DFT results

When Mn3SnO (space group R-3m) (on the lattice of Mn3SnC) is calculated with r²SCAN, the DOS near EF (about ±0.4 eV) is 0.480 states/eV per atom and the largest local magnetic moment (spin contribution) is 2.893 Bohr magnetons.
When O4RhTa (space group #109) is calculated with GGA-PBE, the calculated lowest direct band-gap energy E_dir is 0.933 eV.